compound & functional & remark & result \\
\hline
freestanding 2H-phase WS$_{2}$ monolayer with one W atom replaced by Nb under 2% in-plane biaxial tension & DFT-HSE06 & a lower bound, as the guest's own compounds aren't counted; not checked against measurements & formation energy when neutral (W-rich, with Nb from bcc Nb) -0.88 eV; formation energy when neutral (S-rich, with Nb from bcc Nb) -3.58 eV \\
Sn adsorbed on free-standing single-layer 2H-MoSe$_{2}$ & r²SCAN+rVV10 & not checked against measurements & formation energy when neutral (from α-Sn) 2.34 eV \\
Fe on S's site in free-standing monolayer 2H-MoS2 & rev-vdW-DF2 & not checked against measurements & formation energy when neutral (from bcc Fe and α-S) 4.27 eV \\
H-adatom-decorated Mn_W in isolated 1L 2H-WSe$_{2}$ & DFT-HSE06 & the same atoms are lower as another defect; a hybrid suits the metal reservoir poorly; not checked against measurements & formation energy when neutral (from α-Mn, H2 gas and bcc W) 2.39 eV \\
N on Te's site beside a vacancy of Te across the layer in free-standing monolayer 2H-MoTe2 & r²SCAN+rVV10 & a lower bound, as the guest's own compounds aren't counted; not checked against measurements & formation energy when neutral (Mo-rich, with N from N2 gas) 1.38 eV; formation energy when neutral (Te-rich, with N from N2 gas) 2.04 eV \\